DFT results

OFR2 gives a neutral P-on-As antisite defect (site 2 of 2) in In3PAsSb [No. 6] (relative to the pure elements, supercell of 24 atoms) (remark: doubtful: it includes the strain energy of another functional's geometry) an E_form of 0.13 eV.
PBEsol gives the neutral He interstitial in Ca2AuGa [No. 225] (relative to the pure elements, supercell of 32 atoms) an E_form of 1.71 eV.
HSE06 gives a neutral vacancy on the Al sublattice (site 1 of 6) in Al6N4PSb [No. 8] (24-site supercell) an electronic density of states near the Fermi level (within about 0.4 eV) of 0.041 states/eV per atom.
r2SCAN gives In4Ga2P5As [No. 6] a lattice parameter along the a axis of 5.795 Å, a b-axis length of 4.082 Å and a unit cell dimension c of 12.29 Å.